Computed values

Q: What does r²SCAN give for a mercury atom occupying an indium lattice site (next to 4 As) in In5NAs4 (I-4, #82) (substituted fraction x = 1/20)?
A: The lattice parameter a is 9.259 angstrom, the lattice parameter c is 5.898 angstrom, the average of the 4 shortest interatomic distances from the doping site is 2.625 angstrom and the change in cell volume per atom is -0.053 %.

Q: What does HSE12s give for the (010) face of Zn5Co2La (Immm, #71) (7.2 Å thick) (remark: doubtful)?
A: The D(E) averaged from about 0.2 eV below to about 0.2 eV above EF is 0.397 states/eV per atom.